{"compound": "Al2 As1 Ga1 Sb2", "space_group": "No. 8", "system": "(0 1 0) slab, t_film = 4.2 Å", "method": "DFT-HSE06", "surface energy [J/m²]": 0.51}
{"compound": "Ga4 Ni3 Sr3", "space_group": "No. 160", "system": "(112̄0) slab, t_film = 5.1 Å", "method": "r²SCAN+rVV10", "remark": "doubtful: it includes the strain energy of another functional's geometry", "surface energy [J/m²]": 1.18}
{"compound": "Ge1 Hf1 O4", "space_group": "No. 88", "system": "(1 0 1) slab, t_film = 4.4 Å", "method": "r²SCAN+rVV10", "surface energy [J/m²]": 1.53}
{"compound": "Ba2 Mg1 Sr8", "space_group": "No. 12", "system": "(1 1 0) slab, t_film = 18.2 Å", "method": "DFT-r2SCAN", "surface energy [J/m²]": 0.40}
{"compound": "cubic Pu₃Ga", "system": "(1 1 1) slab, t_film = 10.3 Å", "method": "DFT-r2SCAN", "remark": "not the ground state; doubtful: it includes the strain energy of another functional's geometry", "surface energy [J/m²]": 1.10}
{"compound": "La2Pd6Sn", "space_group": "P-3m1", "system": "(10-11) surface, 7.7 Å film", "method": "optB86b-vdW", "remark": "doubtful: it includes the strain energy of another functional's geometry", "surface energy [J/m²]": 1.26}
{"compound": "Al1 Co1 Cu1 Ni1", "space_group": "No. 216", "system": "(1 1 0) slab, t_film = 6.0 Å", "method": "DFT-PBEsol", "surface energy [J/m²]": 2.26}
{"compound": "Pb3 S5 Zn2", "space_group": "No. 12", "system": "(0 1 0) slab, t_film = 4.1 Å", "method": "DFT-PBEsol", "surface energy [J/m²]": 0.24}
{"compound": "Cu1 Ni2 Ru2", "space_group": "No. 139", "system": "(1 1 0) slab, t_film = 3.7 Å", "method": "DFT-r2SCAN", "surface energy [J/m²]": 2.61}
{"compound": "Mo8 Ti1", "space_group": "No. 12", "system": "(0 1 0) slab, t_film = 6.6 Å", "method": "DFT-PBEsol", "surface energy [J/m²]": 3.17}
{"compound": "Al1 In3 Sb4", "space_group": "No. 156", "system": "(112̄0) slab, t_film = 11.3 Å", "method": "DFT-PBEsol", "surface energy [J/m²]": 0.39}
{"compound": "Sc5SeS5", "space_group": "P-1", "system": "(010) surface, 5.5 Å film", "method": "PET-OMat-S (machine-learned potential)", "surface energy [J/m²]": 1.48}
{"compound": "Al3 Co4 Fe1", "space_group": "No. 123", "system": "(1 1 0) slab, t_film = 4.0 Å", "method": "PET-OMat-S (machine-learned potential)", "surface energy [J/m²]": 2.13}
{"compound": "GeS", "space_group": "R3m", "system": "(11-20) surface, 9.4 Å film", "method": "PET-OMAD-S (machine-learned potential)", "surface energy [J/m²]": 0.45}
{"compound": "Al1 As1 In1 Sb1", "space_group": "No. 160", "system": "(112̄0) slab, t_film = 8.6 Å", "method": "DFT-HSE06", "surface energy [J/m²]": 0.48}
{"compound": "C3 Ge1 Si4", "space_group": "No. 31", "system": "(0 1 0) slab, t_film = 11.5 Å", "method": "DFT (LDA)", "remark": "doubtful: it includes the strain energy of another functional's geometry", "surface energy [J/m²]": 1.50}
{"compound": "Mn7 Zr6", "space_group": "No. 166", "system": "(101̄1) slab, t_film = 12.5 Å", "method": "HISS", "remark": "doubtful: it includes the strain energy of another functional's geometry", "surface energy [J/m²]": 2.20}
{"compound": "Al2 As1 Ga2 Sb3", "space_group": "No. 8", "system": "(0 1 0) slab, t_film = 10.7 Å", "method": "DFT-HSE06", "surface energy [J/m²]": 0.59}
{"compound": "N2 O1 Zr2", "space_group": "No. 139", "system": "(1 0 0) slab, t_film = 10.0 Å", "method": "DFT-r2SCAN", "surface energy [J/m²]": 1.14}
{"compound": "Ca1 Ga5 Sc4", "space_group": "No. 123", "system": "(1 1 0) slab, t_film = 7.1 Å", "method": "r²SCAN-L", "remark": "doubtful: it includes the strain energy of another functional's geometry", "surface energy [J/m²]": 1.02}
{"compound": "Au4 Cu5 Zn1", "space_group": "No. 12", "system": "(0 1 0) slab, t_film = 7.7 Å", "method": "BLYP", "remark": "doubtful: it includes the strain energy of another functional's geometry", "surface energy [J/m²]": 0.86}
{"compound": "Al2 Pt3 Zn1 Zr3", "space_group": "No. 38", "system": "(0 1 0) slab, t_film = 18.3 Å", "method": "r²SCAN+SOC", "remark": "doubtful: it includes the strain energy of another functional's geometry", "surface energy [J/m²]": 2.17}
{"compound": "RuNiCuAl2", "space_group": "I4mm", "system": "(110) surface, 4.2 Å film", "method": "DFT-HSE06", "remark": "doubtful: it includes the strain energy of another functional's geometry", "surface energy [J/m²]": 2.06}
{"compound": "wurtzite CdO", "space_group": "No. 186", "system": "(112̄0) slab, t_film = 14.5 Å", "expt.": "CdO (Fm-3m): mean surface energy = 0.5 J/m² (rough surface enthalpy from heat of dissolution of powder, heat of solution calorimetry)", "method": "DFT-r2SCAN", "surface energy [J/m²]": 0.96}